Simulation summary

When a Bi_Sn center in SnGeSb2 [I-42d] (Bi doping level: 25%) is calculated with DFT (PBEsol) (remark: doubtful: the k-mesh, or the interpolation on it, may be too coarse), the density of states within about 0.4 eV of the Fermi level is 0.482 states/eV per atom.

When Nb3AsP2 [Imm2] is calculated with DFT (PBE), the density of states within about 0.4 eV of the Fermi level is 0.286 states/eV per atom.

When In substituting for Mo (site 2 of 3) in ZrMo3Te8 [Pm] (1 in 6) is calculated with rVV10, the density of states within about 0.4 eV of the Fermi level is 0.624 states/eV per atom.

We ran DFT (LDA) on Cl substituting for S (site 3 of 4) in Mo4S4SeTe3 [P3m1] (25% Cl) and found that its density of states within about 0.4 eV of the Fermi level is 0.304 states/eV per atom.